Computed values

Calculations on HF attack on the germanium model cluster GeH(GeH₃)(OH)-GeH₃ with Ge–Ge bond rupture in aqueous solution (direct mechanism with no adduct intermediate, 3 additional explicit waters, etchant concentration 1 mol/L) with ωB97M-V/SMD//B3LYP-D4 (remark: this method missed its lab check) yield a Gibbs energy of the reactant complex relative to the separated reactants (25 °C) of 18.7 kJ/mol, a Gibbs energy of the transition state relative to the separated reactants (Ge-F forms, Ge-Ge breaks and 2 H transfers, 25 °C) of 134.2 kJ/mol and a Gibbs energy of the product complex relative to the separated reactants (25 °C) of 1.9 kJ/mol.